Simulation summary

alpha-calcium, +2% biaxial strain in the (111) plane, other dimensions held | DFT-r2SCAN (remark: doubtful) | resistivity from phonons at 300 K (along c) 5.222 μΩ cm | electron-phonon coupling constant λ 0.125; vs expt.: unstrained Ca (fcc, Fm-3m): resistivity 3.6 μΩ cm (295 K)